Bi2In2SO5 (P1, #1) was studied in rev-vdW-DF2 (remark: doubtful: it includes the strain energy of another functional's geometry), where its energy of mixing from BiInO3 and BiInS3 in the R-3 structure equals 49.40 meV/atom.
Within r2SCAN meta-GGA, Ga7P5Sb2 (R3m, #160) is found to have a theoretical smallest direct gap of 0.146 eV.
Na2BaP2 (I4/mmm, #139) was studied in SCAN+rVV10, where its energy of formation equals -0.77 eV/atom.
Within r2SCAN+D3(BJ), Hg4Te3Se (Pm, #6) is found to have a hole mass (harmonic mean over directions) of 0.149 m_e, a highest zone-centre vibration of the computed cell of 171.9 cm⁻¹ and an energy of mixing from HgSe and HgTe in the Pnma structure of 6.453 meV/atom.
Sr2OBrI (C2/m, #12) was studied in SevenNet-l3i5 (machine-learned potential), where its lowest optical phonon at the zone centre (negative if imaginary) equals 32.19 cm⁻¹.
copper (Cu) (+3.6% shear strain between [001] and [110]) was studied in vdW-DF2, where its density of states within about 0.2 eV of the Fermi level equals 0.295 states/eV per atom, its mean Fermi velocity equals 11.59 10⁵ m/s, its Drude plasma energy (mean over directions) equals 9.031 eV, its resistivity times mean free path, ρλ (mean over directions) equals 7.079 10⁻¹⁶ Ω m², its energy relative to the unstrained cell equals 5.252 meV/atom and its shear stress equals 2.587 GPa. When unstrained Cu (Fm-3m) is measured, the plasma energy is 9.3 eV (bulk).
Within DFT-LDA, Na2CdSnSe2S2 (C2) is found to have a mean electron mass of 0.23 m_e.
Pd5AlGe (P4/mmm, #123) was studied in MACE-MPA-0 (machine-learned potential), where its lowest optical phonon at the zone centre (negative if imaginary) equals 84.32 cm⁻¹.